DFT results

compound  symmetry  case  theory  remark  result
Cd$_{3}$SSe$_{2}$TeZn  Amm2  -  HSE  -  calculated energy band gap 0.9 eV
AsBrSr$_{2}$  I4$_{1}$/amd  -  GGA-PBEsol  -  bulk modulus K 32 GPa
FLi$_{2}$NaTe  P4/mmm  -  HSE  -  calculated energy band gap 3.7 eV
NbO$_{5}$Ta  Cc  $\mathrm{Re_{Ta}}$, 1/4 substitution  GGA-PBEsol  -  ΔE$_{sub}$ 5.4 eV
As$_{2}$STe$_{2}$  R$\bar{3}$m  nanosheet, N = 2 layers  HSE06+D3  -  cleavage energy E$_{cl}$ 0.3 J/m²
beta-Al2TiO5  Cmcm  Ru substituting for Al, 1 in 12  HSE  -  lattice parameter along the a axis 3.620 angstrom; cell length b 9.383 angstrom; cell length c 9.641 angstrom; ⟨d⟩ from the doped site to its 6 NNs 2.027 angstrom; ΔV$_{atom}$/V$_{atom}$ 1.329 %
K$_{3}$Nb$_{2}$O$_{9}$Ta  Pm  $\mathrm{V_{O}}^{0}$ (site 7 of 9), relative to the pure elements, supercell of 30 atoms  LDA  doubtful: it includes the strain energy of another functional's geometry  formation enthalpy 5.5 eV
MoReS$_{2}$Te$_{2}$ (110) surface  Imm2  5.0 Å thin film  r²SCAN  -  near-Fermi-level density of states (DOS, window half-width ≈ 0.2 eV) 0.356 states/eV per atom